DFT results

Compound	Space group	Method	Result
Sr2PtAu3Zn4	P-4m2	DFT-r2SCAN	ε_2^inter(3 eV) 6.1; ε_2^inter(5 eV) 4.4
TaV8W3	P3m1	DFT-r2SCAN	ε_2^inter(0.5 eV) 44; ε_2^inter(0.75 eV) 41; ε_2^inter(1 eV) 41; ε_2^inter(1.25 eV) 40; ε_2^inter(1.5 eV) 39; ε_2^inter(2 eV) 36